{"formula": "orthorhombic Pt3Al3Nb2", "sg": "Pmmn", "xc": "r2SCAN", "formation energy from the elements [eV per atom]": -0.62}
{"formula": "ZnNbF6", "sg": "R-3", "case": "(11-20) surface, 10.5 Å film", "xc": "MVS", "E_vac − E_VBM [eV]": 4.07}
{"formula": "In2Si2O7", "sg": "C2/m", "case": "Pt substituting for In, 1 in 6", "xc": "PBEsol", "calculated energy gap between occupied and unoccupied states [eV]": 0.703}
{"formula": "hexagonal Al3PdRh2Zr3", "sg": "P-62m", "xc": "r2SCAN+SOC", "remark": "doubtful: it includes the strain energy of another functional's geometry", "formation energy from the elements [eV per atom]": -0.90}
{"formula": "orthorhombic In7NP3As3", "sg": "Imm2", "xc": "HSE06", "calculated maximum gap around the Fermi energy [eV]": 0.449, "calculated energy gap between occupied and unoccupied states [eV]": 0.449}
{"formula": "Ti2Nb2CN3", "sg": "P4mm", "case": "(110) surface, 6.5 Å film", "xc": "r2SCAN+rVV10", "surface energy per unit area [J m-2]": 1.72}
{"formula": "(110)-oriented tetragonal Ni4PtFeMn4 surface", "sg": "P4mm", "case": "6.1 Å film", "xc": "PBEsol", "WF [eV]": 4.78}
{"formula": "monoclinic PrCa4B3O10", "sg": "Cm", "case": "neutral V_B center (site 1 of 2), 36-atom cell, from the pure elements", "xc": "SevenNet-l3i5 (machine-learned potential)", "defect formation enthalpy ΔHf [eV]": 8.86}
{"formula": "monoclinic AlScN2", "sg": "Pm", "case": "neutral V_Al center (site 1 of 4), 32-atom cell", "xc": "PBEsol", "highest spin magnetic moment among all atomic sites [Bohr magnetons]": 0.434}
{"formula": "rhombohedral AlRu2BiO6", "sg": "R3", "case": "neutral V_Ru center (site 2 of 2), 40-atom cell, from the pure elements", "xc": "PBEsol", "defect formation enthalpy ΔHf [eV]": -1.61}
{"formula": "Nb3IrPt2", "sg": "P4/mmm", "case": "(110) surface, 7.9 Å film", "xc": "PET-OMAD-S (machine-learned potential)", "surface energy per unit area [J m-2]": 2.60}
{"formula": "cubic Laves phase Cr2Nb", "xc": "OFR2", "density of electronic states g(E) within roughly 0.4 eV on either side of the Fermi level [states/eV per atom]": 1.082}
{"formula": "trigonal MoWTa2S8", "sg": "P3m1", "case": "Sb_Ta center (site 1 of 2), 1 in 6", "xc": "LDA", "density of electronic states g(E) within roughly 0.4 eV on either side of the Fermi level [states/eV per atom]": 0.295}
{"formula": "trigonal CrLiRb2I6", "sg": "P-3m1", "xc": "LDA", "remark": "doubtful", "electron effective mass [mₑ]": 0.78}
{"formula": "(001)-oriented tetragonal SnAu2 surface", "sg": "I4/mmm", "case": "12.7 Å film", "xc": "r2SCAN+SOC", "remark": "doubtful: it includes the strain energy of another functional's geometry", "surface energy per unit area [J m-2]": 1.00}
{"formula": "Sr5Au2O8", "sg": "I4/mmm", "xc": "HSE06", "remark": "doubtful: two programs disagree under PBEsol", "density [g/cm³]": 7.034}